Simulation summary

| Compound | Space group | Method | Remark | Energy relative to the C2/m phase [meV atom⁻¹] |
|---|---|---|---|---|
| Ga1 O3 Sc1 | P6_3/mmc, no. 194 | optB88-vdW | doubtful: it includes the strain energy of another functional's geometry | -62.79 |
| rutile HfO2 | P4_2/mnm, no. 136 | AM05 | doubtful: it includes the strain energy of another functional's geometry | -18.50 |
| trigonal Se | P3_221, no. 154 | DFT-LDA | doubtful: it includes the strain energy of another functional's geometry | -44.23 |
| Co1 Fe1 | R-3m, no. 166 | DFT (PBE) | doubtful: it includes the strain energy of another functional's geometry | -79.08 |